At the DFT-HSE06 level, C6H11Cl5OZr (P-1) shows a calculated direct band gap of 4.80 eV and a calculated Eg^SOC of 4.74 eV.